With PBEsol, we obtain for a neutral O interstitial in orthorhombic VNbO<sub>4</sub> (space group Pmma) (24-atom host supercell) a DOS near E<sub>F</sub> (about ±0.4 eV) of 0.355 states/eV per atom, a spin polarisation in the vicinity of the Fermi level of 41.26 %, a total spin moment per cell of 4.956 Bohr magnetons and a largest local spin magnetic moment μ<sub>spin</sub> of 1.039 Bohr magnetons. Calculations on tetragonal LaNi<sub>4</sub>Zn<sub>2</sub> (space group I4/mmm) with MACE-MPA-0 (machine-learned potential) yield a Voigt–Reuss–Hill shear modulus of 39.68 GPa, a modulus of elasticity (Hill average) of 105.7 GPa, an elastic modulus C<sub>11</sub> of 160.6 GPa, an elastic modulus C<sub>12</sub> of 91.13 GPa, an elastic modulus C<sub>13</sub> of 65.77 GPa and an elastic modulus C<sub>33</sub> of 179.8 GPa.